DFT results

formula  space group  case  method  remark  result
InGa2As3 (100)  Imm2  film thickness 6.1 Å  DFT (PBEsol)  -  mean NN distance 2.486 Å; geometric slab thickness excluding atomic radii 4.728 Å; shortest interatomic distance d_min 2.438 Å
GaBAsSb  R3m  -  DFT (PBEsol)  -  unit cell dimension a 3.840 Å; lattice parameter c 19.07 Å; mass per unit volume 5.670 g/cm^3; mean NN distance 2.222 Å; shortest interatomic distance d_min 2.078 Å
W2MoO9  Cmmm  -  PET-MAD-S 1.6 (machine-learned potential)  -  volume 14.9 Å³/atom
Sr2PtAgAs2  P-6m2  -  DFT (PBEsol)  doubtful  density of electronic states g(E) within roughly 0.4 eV on either side of the Fermi level 0.331 states/eV per atom
CuAlTe2  I-42d  (110) surface, 4.2 Å film  hybrid DFT (HSE06)  -  valence band maximum below the vacuum level 5.97 eV
LuTaO4  P2/c  Sc atom occupying a Lu lattice site (ScLu), 1/4 substitution  PET-OMat-S (machine-learned potential)  -  substitutional energy 0.70 eV
In2Al2PAs3 (010)  Cm  film thickness 8.2 Å  HSE06@PBE  -  E_vac − E_CBM 3.74 eV
hcp Ni  -  neutral O interstitial defect (O_i), pure-element reservoirs, 36-atom supercell  DFT (PBE)  doubtful  formation energy E_f 0.42 eV